Calculated properties

Q: What does PBEsol+D3 give for the (010) surface of MgCu2SiSSe3 in Cm (7.9 Å film) (remark: doubtful: it includes the strain energy of another functional's geometry)?
A: The surface energy γ is 0.87 J/m^2.

Q: What does HSE12s give for the (110) ordered Hg0.5Zn0.5Te surface in I-42d (11.1 Å thick film) (remark: doubtful: it includes the strain energy of another functional's geometry)?
A: The surface energy γ is 0.21 J/m^2.